r²SCAN+U run on TlCoScF6 (C2/m, no. 12) finished: Co spin moment magnitude (with SOC) = 2.62 Bohr magnetons
r²SCAN+U+rVV10 run on MnAl2I2Br6 (C2/m, no. 12) finished: Mn spin moment magnitude (with SOC) = 4.56 Bohr magnetons
r²SCAN run on TiPtAl (P6_3/mmc, no. 194) finished: Ti spin moment magnitude (with SOC) = 0.40 Bohr magnetons
r²SCAN+U run on RbCaUCl6 (P-31c, no. 163) finished: U spin moment magnitude (with SOC) = 2.61 Bohr magnetons, total ms (with SOC) = 2.90 μB per formula unit
r²SCAN run on RbCuAm2S4 (Cmcm, no. 63) finished: Cu spin moment magnitude (with SOC) = 0.13 Bohr magnetons, Am spin moment magnitude (with SOC) = 5.72 Bohr magnetons, total ms (with SOC) = 11.70 μB per formula unit
r²SCAN+rVV10 run on CaInPuCl6 (P-31c, no. 163) finished: Pu spin moment magnitude (with SOC) = 4.55 Bohr magnetons, total ms (with SOC) = 4.86 μB per formula unit
r²SCAN run on FeRhPt2 (Cmmm, no. 65) finished: Fe spin moment magnitude (with SOC) = 3.42 Bohr magnetons, Rh spin moment magnitude (with SOC) = 0.54 Bohr magnetons, Pt spin moment magnitude (with SOC) = 0.34 Bohr magnetons, total ms (with SOC) = 4.50 μB per formula unit
r²SCAN+rVV10 run on Ce2BiSbSe2 (P-4m2, no. 115) finished: Ce spin moment magnitude (with SOC) = 0.99 Bohr magnetons
r²SCAN run on Ni2Pt (C2/m, no. 12) finished: Ni spin moment magnitude (with SOC) = 0.92 Bohr magnetons, Pt spin moment magnitude (with SOC) = 0.38 Bohr magnetons, total ms (with SOC) = 2.06 μB per formula unit
r²SCAN+rVV10 run on NaInPaBr6 (P-31c, no. 163) finished: Pa spin moment magnitude (with SOC) = 0.90 Bohr magnetons, total ms (with SOC) = 0.94 μB per formula unit
r²SCAN+rVV10 run on TlCu2PdBr8 (P2/m, no. 10) finished: Cu spin moment magnitude (with SOC) = 0.28 Bohr magnetons
r²SCAN run on CoNiIrGa (F-43m, no. 216) finished: Co spin moment magnitude (with SOC) = 1.73 Bohr magnetons, Ni spin moment magnitude (with SOC) = 0.89 Bohr magnetons, Ir spin moment magnitude (with SOC) = 0.26 Bohr magnetons, total ms (with SOC) = 2.63 μB per formula unit
r²SCAN run on MnFeIr6 (P4/mmm, no. 123) finished: Mn spin moment magnitude (with SOC) = 3.46 Bohr magnetons, Fe spin moment magnitude (with SOC) = 3.18 Bohr magnetons, Ir spin moment magnitude (with SOC) = 0.19 Bohr magnetons, total ms (with SOC) = 0.74 μB per formula unit
r²SCAN run on Hf3Co4Si4 (Immm) finished: Co spin moment magnitude (with SOC) = 0.56 Bohr magnetons, total ms (with SOC) = 1.88 μB per formula unit
r²SCAN run on VMoAu (C2/m, no. 12) finished: V spin moment magnitude (with SOC) = 1.47 Bohr magnetons, Mo spin moment magnitude (with SOC) = 0.18 Bohr magnetons
r²SCAN run on Hf6MnTe2 (P-62m, no. 189) finished: Mn spin moment magnitude (with SOC) = 2.29 Bohr magnetons, total ms (with SOC) = 2.04 μB per formula unit
r²SCAN run on Pt2CrAl (I4/mmm, no. 139) finished: Cr spin moment magnitude (with SOC) = 3.31 Bohr magnetons
r²SCAN+rVV10 run on Sr2Sc2Bi2S (I4/mmm, no. 139) finished: Sc spin moment magnitude (with SOC) = 0.34 Bohr magnetons, total ms (with SOC) = 1.60 μB per formula unit
r²SCAN+U run on Ca2LuWO6 (C2/m) finished: W spin moment magnitude (with SOC) = 0.42 Bohr magnetons
r²SCAN+rVV10 run on Ag2PdAuCl8 (P-1, no. 2) finished: Ag spin moment magnitude (with SOC) = 0.16 Bohr magnetons, total ms (with SOC) = 0.96 μB per formula unit
r²SCAN run on NiPtCu (I4mm) finished: Ni spin moment magnitude (with SOC) = 0.75 Bohr magnetons, Pt spin moment magnitude (with SOC) = 0.19 Bohr magnetons, total ms (with SOC) = 0.91 μB per formula unit
r²SCAN run on Ca4AmN5 (I4/m, no. 87) finished: Am spin moment magnitude (with SOC) = 2.77 Bohr magnetons, N spin moment magnitude (with SOC) = 0.23 Bohr magnetons, total ms (with SOC) = 1.93 μB per formula unit
r²SCAN+U+rVV10 run on thallium iron trichloride (C2/c, no. 15) finished: Fe spin moment magnitude (with SOC) = 3.58 Bohr magnetons
r²SCAN+U run on Ba2Ta3WO12 (R-3m, no. 166) finished: W spin moment magnitude (with SOC) = 0.43 Bohr magnetons
r²SCAN run on BaNp(PO4)2 (C2/c) finished: Np spin moment magnitude (with SOC) = 2.53 Bohr magnetons
r²SCAN+rVV10 run on KNaNpCl6 (P-31c) finished: Np spin moment magnitude (with SOC) = 2.72 Bohr magnetons, total ms (with SOC) = 2.87 μB per formula unit
r²SCAN+U+rVV10 run on cesium manganese triiodide (P6_3/mmc, no. 194) finished: Mn spin moment magnitude (with SOC) = 4.60 Bohr magnetons
r²SCAN run on TaCrGa (Imma, no. 74) finished: Cr spin moment magnitude (with SOC) = 2.25 Bohr magnetons
r²SCAN+rVV10 run on CaScSb (P4/nmm, no. 129) finished: Sc spin moment magnitude (with SOC) = 0.42 Bohr magnetons
r²SCAN run on LiEuW2O8 (P2/c, no. 13) finished: Eu spin moment magnitude (with SOC) = 5.90 Bohr magnetons, total ms (with SOC) = 5.98 μB per formula unit
r²SCAN+rVV10 run on C16H34Cu2N8O2PtS4 (P-1, no. 2) finished: Cu spin moment magnitude (with SOC) = 0.64 Bohr magnetons, total ms (with SOC) = 2.00 μB per formula unit
r²SCAN+U+rVV10 run on Cs2MnAuCl6 (I4/mmm, no. 139) finished: Mn spin moment magnitude (with SOC) = 4.25 Bohr magnetons, Au spin moment magnitude (with SOC) = 0.36 Bohr magnetons, total ms (with SOC) = 4.01 μB per formula unit